Calculated properties

Compound	Symmetry	Functional	Result
RhPtAu2Bi6	P2_1/c, No. 14	r²SCAN+rVV10	field gradient Vzz (Rh) -1.86 ×10²¹ V/m²; field gradient's asymmetry (Rh) 0.61
C26H18Br2Cl2CuN4O6S2	P-1	r²SCAN+rVV10	field gradient Vzz (Cu) 4.14 ×10²¹ V/m²; field gradient's asymmetry (Cu) 0.77; quadrupole coupling size (Cu) 22.0 MHz; highest NQR line (Cu) 12.1 MHz; field gradient Vzz (S) 4.63 ×10²¹ V/m²; field gradient's asymmetry (S) 0.11
Sr2Fe2P2N	C2/m, No. 12	r2SCAN meta-GGA	field gradient Vzz (P) -0.66 ×10²¹ V/m²; field gradient's asymmetry (P) 0.93; field gradient Vzz (N) -1.10 ×10²¹ V/m²; field gradient's asymmetry (N) 0.32; quadrupole coupling size (N) 0.543 MHz; highest NQR line (N) 0.451 MHz
Ti3CoPd2	P4/mmm	r2SCAN meta-GGA	field gradient Vzz (Co) 0.42 ×10²¹ V/m²; field gradient's asymmetry (Co) 0.00; quadrupole coupling size (Co) 4.27 MHz; highest NQR line (Co) 0.916 MHz; field gradient Vzz (Pd) -2.89 ×10²¹ V/m²; field gradient's asymmetry (Pd) 0.00
Mg16RhAl12	R3m	r2SCAN meta-GGA	field gradient Vzz (Rh) -0.89 ×10²¹ V/m²; field gradient's asymmetry (Rh) 0.00
Ba6Ag2AuI3	C2/m, No. 12	r²SCAN+rVV10	field gradient Vzz (Ag) -0.96 ×10²¹ V/m²; field gradient's asymmetry (Ag) 0.10
RbYPo2	R-3m	r²SCAN+rVV10	field gradient Vzz (Rb) -2.98 ×10²¹ V/m²; field gradient's asymmetry (Rb) 0.00; quadrupole coupling size (Rb) 9.60 MHz; highest NQR line (Rb) 4.80 MHz; field gradient Vzz (Y) -0.025 ×10²¹ V/m²; field gradient's asymmetry (Y) 0.00
Sr4NCl5	C2/m, No. 12	r²SCAN+rVV10	field gradient Vzz (N) -0.47 ×10²¹ V/m²; field gradient's asymmetry (N) 0.60; quadrupole coupling size (N) 0.234 MHz; highest NQR line (N) 0.211 MHz
Cs3AuBrF	P21/m	r²SCAN+rVV10	field gradient Vzz (Br) 1.64 ×10²¹ V/m²; field gradient's asymmetry (Br) 0.32; quadrupole coupling size (Br) 12.3 MHz; highest NQR line (Br) 6.24 MHz; field gradient Vzz (F) -0.29 ×10²¹ V/m²; field gradient's asymmetry (F) 0.81
RhSF	P3m1, No. 156	r²SCAN+rVV10	field gradient Vzz (Rh) -2.61 ×10²¹ V/m²; field gradient's asymmetry (Rh) 0.00; field gradient Vzz (S) -11.1 ×10²¹ V/m²; field gradient's asymmetry (S) 0.00; quadrupole coupling size (S) 18.6 MHz; highest NQR line (S) 9.30 MHz
BaAcSbTe	R3m	r²SCAN+rVV10	field gradient Vzz (Ba) -1.11 ×10²¹ V/m²; field gradient's asymmetry (Ba) 0.00; quadrupole coupling size (Ba) 6.34 MHz; highest NQR line (Ba) 3.17 MHz; field gradient Vzz (Ac) 4.00 ×10²¹ V/m²; field gradient's asymmetry (Ac) 0.00
K8PbTe6	I-42m, No. 121	r²SCAN+rVV10	field gradient Vzz (K) 0.66 ×10²¹ V/m²; field gradient's asymmetry (K) 0.69; quadrupole coupling size (K) 0.956 MHz; highest NQR line (K) 0.514 MHz; field gradient Vzz (Pb) 13.6 ×10²¹ V/m²; field gradient's asymmetry (Pb) 0.00
Zr2AgGa2	P4/mbm, No. 127	r2SCAN meta-GGA	field gradient Vzz (Ga) -6.27 ×10²¹ V/m²; field gradient's asymmetry (Ga) 0.31; quadrupole coupling size (Ga) 25.9 MHz; highest NQR line (Ga) 13.2 MHz
CoPd3O6	Cmmm, No. 65	r²SCAN+U	field gradient Vzz (Co) 8.87 ×10²¹ V/m²; field gradient's asymmetry (Co) 0.06; quadrupole coupling size (Co) 90.1 MHz; highest NQR line (Co) 19.3 MHz
Y5Pd2Te2	Cmce	r²SCAN+rVV10	field gradient Vzz (Pd) 6.56 ×10²¹ V/m²; field gradient's asymmetry (Pd) 0.82; quadrupole coupling size (Pd) 105 MHz; highest NQR line (Pd) 28.5 MHz; field gradient Vzz (Te) 4.44 ×10²¹ V/m²; field gradient's asymmetry (Te) 0.94
CsAgO2	Cmcm, No. 63	r2SCAN meta-GGA	field gradient Vzz (O) -13.2 ×10²¹ V/m²; field gradient's asymmetry (O) 0.16; quadrupole coupling size (O) 8.19 MHz; highest NQR line (O) 2.45 MHz
Mg2PdSi2	C2/m	r2SCAN meta-GGA	field gradient Vzz (Pd) 5.47 ×10²¹ V/m²; field gradient's asymmetry (Pd) 0.69; quadrupole coupling size (Pd) 87.2 MHz; highest NQR line (Pd) 24.3 MHz
SrCaBr4	P2/m	r²SCAN+rVV10	field gradient Vzz (Sr) 3.31 ×10²¹ V/m²; field gradient's asymmetry (Sr) 0.26; quadrupole coupling size (Sr) 24.4 MHz; highest NQR line (Sr) 4.04 MHz; field gradient Vzz (Ca) 1.15 ×10²¹ V/m²; field gradient's asymmetry (Ca) 0.17
BaCoF4	Cc, No. 9	r²SCAN+U	field gradient Vzz (Ba) 13.7 ×10²¹ V/m²; field gradient's asymmetry (Ba) 0.29; quadrupole coupling size (Ba) 78.2 MHz; highest NQR line (Ba) 39.7 MHz; field gradient Vzz (Co) 9.66 ×10²¹ V/m²; field gradient's asymmetry (Co) 0.17
SrMg2ZnGa	I4mm, No. 107	r2SCAN meta-GGA	field gradient Vzz (Ga) 0.93 ×10²¹ V/m²; field gradient's asymmetry (Ga) 0.00; quadrupole coupling size (Ga) 3.84 MHz; highest NQR line (Ga) 1.92 MHz
Ba4Cu3ScO9	Pm-3n	r2SCAN meta-GGA	field gradient Vzz (Ba) -11.6 ×10²¹ V/m²; field gradient's asymmetry (Ba) 0.00; quadrupole coupling size (Ba) 66.2 MHz; highest NQR line (Ba) 33.1 MHz; field gradient Vzz (Cu) 4.75 ×10²¹ V/m²; field gradient's asymmetry (Cu) 0.28
Cs2CuBr7	I4/mmm, No. 139	r²SCAN+rVV10	field gradient Vzz (Cs) -0.15 ×10²¹ V/m²; field gradient's asymmetry (Cs) 0.00; quadrupole coupling size (Cs) 0.012 MHz; highest NQR line (Cs) 0.003 MHz; field gradient Vzz (Cu) -8.51 ×10²¹ V/m²; field gradient's asymmetry (Cu) 0.00
NaBa4B3N6	Im-3m, No. 229	r2SCAN meta-GGA	field gradient Vzz (Na) 0.00 ×10²¹ V/m²; field gradient Vzz (Ba) -9.63 ×10²¹ V/m²; field gradient's asymmetry (Ba) 0.00; quadrupole coupling size (Ba) 55.0 MHz; highest NQR line (Ba) 27.5 MHz; field gradient Vzz (B) -3.40 ×10²¹ V/m²
La2YCoSn	P4/mmm, No. 123	r2SCAN meta-GGA	field gradient Vzz (La) 23.8 ×10²¹ V/m²; field gradient's asymmetry (La) 0.61; quadrupole coupling size (La) 119 MHz; highest NQR line (La) 24.4 MHz; field gradient Vzz (Y) -13.9 ×10²¹ V/m²; field gradient's asymmetry (Y) 0.00
AgZn2Al	Pmm2, No. 25	r2SCAN meta-GGA	field gradient Vzz (Ag) 1.58 ×10²¹ V/m²; field gradient's asymmetry (Ag) 0.09; field gradient Vzz (Al) -0.14 ×10²¹ V/m²; field gradient's asymmetry (Al) 0.61; quadrupole coupling size (Al) 0.489 MHz; highest NQR line (Al) 0.138 MHz
BaRhInSn	R3m, No. 160	r2SCAN meta-GGA	field gradient Vzz (Ba) -8.46 ×10²¹ V/m²; field gradient's asymmetry (Ba) 0.00; quadrupole coupling size (Ba) 48.3 MHz; highest NQR line (Ba) 24.1 MHz; field gradient Vzz (Rh) 6.48 ×10²¹ V/m²; field gradient's asymmetry (Rh) 0.00
Ca5YMg6	Immm, No. 71	r2SCAN meta-GGA	field gradient Vzz (Y) -1.00 ×10²¹ V/m²; field gradient's asymmetry (Y) 0.04
Rb3Sm3US8	R-3m, No. 166	r²SCAN+rVV10	field gradient Vzz (Rb) -5.58 ×10²¹ V/m²; field gradient's asymmetry (Rb) 0.35; quadrupole coupling size (Rb) 18.0 MHz; highest NQR line (Rb) 9.19 MHz
CaGe2VO7	C2, No. 5	r²SCAN+U	field gradient Vzz (Ca) 4.74 ×10²¹ V/m²; field gradient's asymmetry (Ca) 0.82; quadrupole coupling size (Ca) 4.68 MHz; highest NQR line (Ca) 0.930 MHz; field gradient Vzz (Ge) -7.53 ×10²¹ V/m²; field gradient's asymmetry (Ge) 0.64
Mn2RhO6	P-31m	r²SCAN+U+rVV10	field gradient Vzz (Mn) 1.67 ×10²¹ V/m²; field gradient's asymmetry (Mn) 0.00; quadrupole coupling size (Mn) 13.3 MHz; highest NQR line (Mn) 4.00 MHz; field gradient Vzz (Rh) 14.7 ×10²¹ V/m²; field gradient's asymmetry (Rh) 0.00
YCu2As2O4Se2	C2/m	r2SCAN meta-GGA	field gradient Vzz (Y) 3.26 ×10²¹ V/m²; field gradient's asymmetry (Y) 0.42; field gradient Vzz (Cu) 2.06 ×10²¹ V/m²; field gradient's asymmetry (Cu) 0.53; quadrupole coupling size (Cu) 11.0 MHz; highest NQR line (Cu) 5.74 MHz
C8H16Br4S2Te	P2_1/c, No. 14	r²SCAN+rVV10	field gradient Vzz (Te) -8.45 ×10²¹ V/m²; field gradient's asymmetry (Te) 0.59; field gradient Vzz (S) -13.8 ×10²¹ V/m²; field gradient's asymmetry (S) 0.93; quadrupole coupling size (S) 23.2 MHz; highest NQR line (S) 13.1 MHz